Computed values

formula & space group & case & functional & result & lab value \\
\hline
Y-Cd compound YCd3 & Fm-3m, cubic & at 1 GPa & PET-OMat-S (machine-learned potential) & minimum optical phonon frequency ω_min at the Γ point (imaginary modes negative) 96.51 cm⁻¹ & - \\
Bi2 C1 Ca2 Y2 & P-6m2, hexagonal & - & PET-MAD-S 1.6 (machine-learned potential) & minimum optical phonon frequency ω_min at the Γ point (imaginary modes negative) 54.76 cm⁻¹ & - \\
titanium cobalt silicide TiCoSi & P-62m, hexagonal & +1% biaxial strain in the (0001) plane, other dimensions held & GGA-PBE & minimum optical phonon frequency ω_min at the Γ point (imaginary modes negative) 90.66 cm⁻¹ & - \\
MgAu2 & Fd-3m & - & GGA-PBEsol & minimum optical phonon frequency ω_min at the Γ point (imaginary modes negative) -34.77 cm⁻¹ & - \\
Ge1 Hf1 O7 Sc2 & Cmc2_1, orthorhombic & - & SevenNet-l3i5+D3(BJ) (machine-learned potential) & minimum optical phonon frequency ω_min at the Γ point (imaginary modes negative) -81.05 cm⁻¹ & - \\
Rh-Ni compound RhNi2 & P-3m1, trigonal & - & GGA-PBE & minimum optical phonon frequency ω_min at the Γ point (imaginary modes negative) 107.7 cm⁻¹ & - \\
Y2O3 & R-3c & - & GGA-PBE & minimum optical phonon frequency ω_min at the Γ point (imaginary modes negative) 143.5 cm⁻¹; mean high-frequency relative permittivity 4.140; isotropically averaged refractive index n(λ → ∞) 2.035; optical anisotropy Δn (ne − no) -0.058 & Y2O3 (Ia-3): electronic permittivity = 3.72 (square of refractive index), refractive index = 1.92 (average index) \\
calcium gallium hydride CaGa2H2 & P-3m1, trigonal & - & PET-OMat-S (machine-learned potential) & minimum optical phonon frequency ω_min at the Γ point (imaginary modes negative) 66.11 cm⁻¹ & - \\
HfSTe & - & sheet & GGA-PBE & minimum optical phonon frequency ω_min at the Γ point (imaginary modes negative) 88.18 cm⁻¹ & - \\
Sb2SeTe2 & - & sheet & GGA-PBEsol & minimum optical phonon frequency ω_min at the Γ point (imaginary modes negative) 46.28 cm⁻¹ & - \\
WMoS2Se2 & - & sheet, +0.8% uniaxial strain along a shortest lattice vector & Stillinger-Weber (force field) & minimum optical phonon frequency ω_min at the Γ point (imaginary modes negative) 127.0 cm⁻¹ & - \\
barium silver antimonide Ba2AgSb & Fm-3m, cubic & +3.38% shear strain between [110] and [001] & r²SCAN & minimum optical phonon frequency ω_min at the Γ point (imaginary modes negative) 49.08 cm⁻¹ & - \\
ordered GaTe0.5Se0.5 & P3m1, trigonal & - & rev-vdW-DF2 & minimum optical phonon frequency ω_min at the Γ point (imaginary modes negative) 22.20 cm⁻¹ & - \\
InAs (indium monoarsenide) & - & +6.75% shear strain between [001] and [110] & PET-OMat-S (machine-learned potential) & minimum optical phonon frequency ω_min at the Γ point (imaginary modes negative) 191.5 cm⁻¹ & - \\
YCl3 & - & sheet & r²SCAN & minimum optical phonon frequency ω_min at the Γ point (imaginary modes negative) 57.73 cm⁻¹ & - \\
HgZnSSe & P3m1 & - & GGA-PBEsol & minimum optical phonon frequency ω_min at the Γ point (imaginary modes negative) 16.89 cm⁻¹ & - \\
bismuth aluminum nitride Bi3AlN4 & P-43m, cubic & - & GGA-PBE & minimum optical phonon frequency ω_min at the Γ point (imaginary modes negative) -120.1 cm⁻¹ & - \\
Na2HCl & R-3m & - & GGA-PBEsol & minimum optical phonon frequency ω_min at the Γ point (imaginary modes negative) 128.5 cm⁻¹; mean high-frequency relative permittivity 2.859; isotropically averaged refractive index n(λ → ∞) 1.691; optical anisotropy Δn (ne − no) -0.036 & - \\
Mo-Cu compound Mo2Cu & P-3m1, trigonal & - & EAM (force field) & minimum optical phonon frequency ω_min at the Γ point (imaginary modes negative) 24.32 cm⁻¹ & - \\
2H-molybdenum(IV) telluride & - & - & rev-vdW-DF2 & minimum optical phonon frequency ω_min at the Γ point (imaginary modes negative) 24.60 cm⁻¹ & - \\
Ni-Cu-Al compound NiCuAl2 & P4/mmm, tetragonal & - & r²SCAN & minimum optical phonon frequency ω_min at the Γ point (imaginary modes negative) 156.6 cm⁻¹ & - \\
SrInSn & P63/mmc & - & vdW-DF-C09 & minimum optical phonon frequency ω_min at the Γ point (imaginary modes negative) 35.54 cm⁻¹ & - \\
cubic double perovskite ScPb2SbO6 & - & - & MACE-MPA-0 (machine-learned potential) & minimum optical phonon frequency ω_min at the Γ point (imaginary modes negative) -138.4 cm⁻¹ & - \\
δ-titanium(II) hydride & Fm-3m, cubic & +2.4% uniaxial strain along [111], other dimensions held & GGA-PBEsol & minimum optical phonon frequency ω_min at the Γ point (imaginary modes negative) 1079 cm⁻¹ & - \\